At the r2SCAN-D4//ωB97X-D3(BJ) level, the gas-phase dissociative ionization e⁻ + TaO(OH)(OtBu)2 → TaO(OtBu)2⁺ + OH + 2 e⁻ (remark: not checked against measurements) shows a thermodynamic threshold energy at 0 K of 12.25 eV.

At the PBE0-D3(BJ)//ωB97X-D3(BJ) level, the gas-phase dissociative ionization e⁻ + NbCl5(NHMe2) → NbCl5⁺ + HNMe2 + 2 e⁻ (remark: not checked against measurements) shows a thermodynamic threshold energy at 0 K of 11.20 eV.